| compound | system | functional | remark | result |
|---|---|---|---|---|
| the asymmetric 43.2° grain boundary (5 -8 4)/(-10 -2 1) (Σ35) in bcc Mo | - | r2SCAN + Landauer transport | this method missed its lab check | specific resistance 0.947 fΩ m²; mean electron reflection probability (incident from the (5 -8 4) grain) 52.9 %; mean electron reflection probability (incident from the (-10 -2 1) grain) 54.2 %; Landauer conductance per area 0.5656 ×10¹⁵ S/m² |
| SiClF* → SiF* + Cl* on the Si-terminated TaSi2(10-12) surface | - | rev-vdW-DF2 | not checked against measurements | reaction energy (each species adsorbed separately) -0.62 eV |
| β-Si3N4 | Ta(Si), charge 0, spin 1/2, about Cs symmetry, nucleus: Ta with 5 N at 1.94 to 2.73 Å, part of the defect and with the most spin | DFT-HSE06 | transition-metal guests' couplings missed their lab check; much of the isotropic part may be the PAW potential's error; the PAW potential made test molecules' isotropic parts too large; the orbital term is left out, and may be large; the isotropic part lacks core polarization; in a test radical the isotropic part was over 25% off the all-electron value | isotropic ¹⁸¹Ta hyperfine coupling a -248 MHz |
| the gas-phase dissociative ionization e⁻ + Zr(OMe)4 → Zr(OMe)3 + OCH3⁺ (rearranged) + 2 e⁻ | - | B2GP-PLYP-D3(BJ)//ωB97X-D3(BJ) | not checked against measurements | thermochemical threshold energy at 0 K 12.09 eV |